First-principles data

At the r²SCAN level, an O atom (bonded to 3 Ga; 3.66 Å from the defect) at interstitial H (charge -1; as H on metal; nearest metals Ga at 1.5 Å, Zn at 2.7 Å, Ga at 2.8 Å, Ga at 3.0 Å and In at 3.0 Å) in amorphous InGaZnO4 of low density (5.24 g/cm³) (remark: such values missed their lab check; a learned potential made the glass; usually not the lowest form at this charge) shows a quadrupole coupling C_Q of ¹⁷O of 6.10 MHz and a field-gradient asymmetry η of 0.11.